compound  space group  case  theory  result
IrCo3  Imm2, No. 44  +0.8% biaxial strain in the (001) plane  PBEsol+DMFT  largest lasting moment of a d shell in the paramagnet 0.661 μB; largest instantaneous moment of a d shell 1.607 μB; mass enhancement of the quasiparticles 1.968
Fe4Co3Ni  I4/mmm, No. 139  on the lattice of Fe4Ir3Ni  PBEsol+DMFT  largest lasting moment of a d shell in the paramagnet 2.246 μB; largest instantaneous moment of a d shell 2.609 μB
Zr2VS4Te2  Cm, No. 8  -  PBEsol+DMFT  largest lasting moment of a d shell in the paramagnet 1.399 μB; largest instantaneous moment of a d shell 2.134 μB; mass enhancement of the quasiparticles 2.180
FeNiPt6  I4/mmm, No. 139  -  PBEsol+DMFT  largest lasting moment of a d shell in the paramagnet 2.925 μB; largest instantaneous moment of a d shell 3.078 μB
LaFe3O4  Pm-3n, No. 223  -  PBEsol+DMFT  largest lasting moment of a d shell in the paramagnet 3.569 μB; largest instantaneous moment of a d shell 3.637 μB
Mg2PdO3  Immm, No. 71  +4.5% shear strain between [100] and [010]  PBEsol+DMFT  largest lasting moment of a d shell in the paramagnet 1.619 μB; largest instantaneous moment of a d shell 1.710 μB
HfMoWN3  Imm2, No. 44  at 7.5 GPa  PBEsol+DMFT  largest lasting moment of a d shell in the paramagnet 0.157 μB; largest instantaneous moment of a d shell 1.672 μB; mass enhancement of the quasiparticles 1.086
ReFe4Co4Ni  P4mm, No. 99  -  PBEsol+DMFT  largest lasting moment of a d shell in the paramagnet 2.275 μB; largest instantaneous moment of a d shell 2.603 μB
Ni2Al3  I4/mmm  -  PBEsol+DMFT  largest lasting moment of a d shell in the paramagnet 0.026 μB; largest instantaneous moment of a d shell 0.928 μB; mass enhancement of the quasiparticles 1.103
Rh2O3(II)-type Fe2O3  Pbcn  +1% uniaxial strain along [100]  PBEsol+DMFT  largest lasting moment of a d shell in the paramagnet 4.721 μB; largest instantaneous moment of a d shell 4.746 μB
MnFe3N4  Pmm2  -  PBEsol+DMFT  largest lasting moment of a d shell in the paramagnet 1.074 μB; largest instantaneous moment of a d shell 2.198 μB; mass enhancement of the quasiparticles 1.823
Fe2Mn3Pt2Ni  Amm2, No. 38  -  PBEsol+DMFT  largest lasting moment of a d shell in the paramagnet 3.190 μB; largest instantaneous moment of a d shell 3.447 μB